Simulation summary

Formula & Symmetry & System & Functional & Remark & Energy of formation [eV] \\
\hline
TiMoSeTe3 & P3m1 & neutral Ti vacancy (site 2 of 2), 36-atom cell, from the pure elements & MACE-MPA-0 (machine-learned potential) & doubtful: it includes the strain energy of another functional's geometry & 3.03 \\
Cd$_{5}$Zn$_{3}$S$_{7}$Te & Cm & neutral oxygen interstitial defect, supercell size: 32 atoms, reference: pure elements & MACE-MPA-0+D3(BJ) (machine-learned potential) & - & -0.51 \\
Si$_{5}$C$_{7}$ & Pm & neutral silicon vacancy (site 4 of 5), 24-site supercell, μ_Si at the Si-rich limit & WC & doubtful: it includes the strain energy of another functional's geometry & 2.90 \\
Al$_{2}$B$_{4}$N$_{5}$As & R3 & neutral nitrogen vacancy (site 2 of 3), supercell size: 48 atoms, reference: pure elements & HSE06 & - & 5.00 \\